DFT results

YMg2CuAu4 in R-3m by DFT-r2SCAN => imaginary part of the interband dielectric function at 3 eV 10, imaginary part of the interband dielectric function at 5 eV 4.0
GeS in #38 by r²SCAN+rVV10 => imaginary part of the interband dielectric function at 0.5 eV 1.4, imaginary part of the interband dielectric function at 0.75 eV 1.3, imaginary part of the interband dielectric function at 1 eV 1.4, imaginary part of the interband dielectric function at 1.25 eV 1.5, imaginary part of the interband dielectric function at 1.5 eV 2.0, imaginary part of the interband dielectric function at 2 eV 7.9